Calculated properties

low quartz (SiO₂), B(Si)-Naᵢ, charge 0, C1 symmetry, local vibrational mode: the 3rd highest of 3, in a phonon gap; DFT (r2SCAN) (remark: may lie within the host's longitudinal optical band); vibration angle of the defect's B atom with respect to the c-axis: 66 °